{"formula": "C₁₁H₁₈BNO₅", "sg": "No. 4", "xc": "r2SCAN+rVV10", "electron density of states mass [m_e]": 3.0, "effective density of conduction states at 300 K [per cm³]": 1.3e+20, "distance to the next conduction band [eV]": 0.57, "hole mass [m_e]": 7.1, "hole density of states mass [m_e]": 12, "effective density of valence states at 300 K [per cm³]": 1.1e+21}
{"formula": "AcLiNI", "sg": "No. 160", "xc": "r2SCAN+rVV10", "volume [Å³/atom]": 25.2}
{"formula": "PaFeF₆", "sg": "No. 71", "xc": "r2SCAN+U", "mean electron mass [m_e]": 6.90}
{"formula": "PuAgBa₂O₆", "sg": "No. 12", "xc": "r²SCAN", "sizes of spin moments (with spin-orbit coupling, Pu) [μB]": 1.13}